Calculated properties

* gas-phase ion-pair formation e⁻ + Ti(C5Me5)(OMe)2 → Ti(OMe)2⁺ + C5Me5⁻ + e⁻: ωB97M-V//ωB97X-D3(BJ) (remark: not checked against measurements) 0 K thermochemical threshold energy 8.98 eV
* dissociative attachment of a free electron to HCN (gas phase, products CH⁻ and N), parent molecule: hydrogen cyanide: B2GP-PLYP-D3(BJ)//ωB97X-D3(BJ) (remark: not checked against measurements) 0 K thermochemical threshold energy 8.41 eV
* gas-phase dissociative ionization e⁻ + SnCl4(thf) → SnCl4 + THF⁺ + 2 e⁻, thf: tetrahydrofuran: ωB97M-V//ωB97X-D3(BJ) (remark: not checked against measurements) 0 K thermochemical threshold energy 9.80 eV
* gas-phase dissociative ionization e⁻ + B(SMe)3 → B(SMe)2⁺ + SMe + 2 e⁻: r2SCAN-D4//ωB97X-D3(BJ) (remark: not checked against measurements) 0 K thermochemical threshold energy 10.48 eV
* gas-phase dissociative electron attachment e⁻ + Se(NMe2)(OH) → Se(OH)⁻ + NMe2: PBE0-D3(BJ)//ωB97X-D3(BJ) (remark: not checked against measurements) 0 K thermochemical threshold energy 0.51 eV
* gas-phase EI fragmentation pathway RuO2 + e⁻ → RuO + O⁺ + 2e⁻: r2SCAN-D4//ωB97X-D3(BJ) (remark: not checked against measurements) 0 K thermochemical threshold energy 18.85 eV
* the gas-phase ion-pair formation e⁻ + Ni(C2Me2)(CO)3 → Ni(C2Me2)(CO)2⁻ + CO⁺ + e⁻, C2Me2: 2-butyne: r2SCAN-D4//ωB97X-D3(BJ) (remark: not checked against measurements; the double hybrid and the other functionals disagree) 0 K thermochemical threshold energy 14.22 eV
* gas-phase dissociative electron attachment e⁻ + InH(OMe)2 → In(OMe)2 + H⁻: B2GP-PLYP-D3(BJ)//ωB97X-D3(BJ) (remark: not checked against measurements) 0 K thermochemical threshold energy 2.26 eV
* the gas-phase ion-pair formation e⁻ + GeMeI → GeI⁺ + CH3⁻ + e⁻: PBE0-D3(BJ)//ωB97X-D3(BJ) (remark: not checked against measurements) 0 K thermochemical threshold energy 9.89 eV
* gas-phase EI fragmentation pathway TiF3(NH3) + e⁻ → TiF2(NH3) + F⁺ + 2e⁻: PBE0-D3(BJ)//ωB97X-D3(BJ) (remark: not checked against measurements) 0 K thermochemical threshold energy 23.39 eV
* the gas-phase dissociative ionization e⁻ + PO(OMe)2 → P(OMe)2⁺ + O + 2 e⁻: B2GP-PLYP-D3(BJ)//ωB97X-D3(BJ) (remark: not checked against measurements) 0 K thermochemical threshold energy 11.75 eV
* gas-phase dissociative electron attachment e⁻ + HCOOMe → CH2OCHO⁻ + H, parent molecule: methyl formate: CCSD(T)//ωB97X-D3(BJ) (remark: not checked against measurements) 0 K thermochemical threshold energy 3.44 eV
* dissociative attachment process e + BH2 → H⁻ + BH in the gas phase: ωB97M-V//ωB97X-D3(BJ) (remark: not checked against measurements) 0 K thermochemical threshold energy 2.70 eV
* the gas-phase dissociative electron attachment e⁻ + GeMe3(StBu) → GeMe2(StBu)⁻ + CH3: B2GP-PLYP-D3(BJ)//ωB97X-D3(BJ) (remark: not checked against measurements) 0 K thermochemical threshold energy 1.49 eV
* gas-phase dissociative ionization e⁻ + LaCl2(OiPr) → LaCl2⁺ + OiPr + 2 e⁻: ωB97M-V//ωB97X-D3(BJ) (remark: not checked against measurements) 0 K thermochemical threshold energy 10.97 eV
* dissociative attachment of a free electron to H2SO4 (gas phase, products HOSO3⁻ and H), parent molecule: sulfuric acid: PBE0-D3(BJ)//ωB97X-D3(BJ) (remark: not checked against measurements) 0 K thermochemical threshold energy -0.10 eV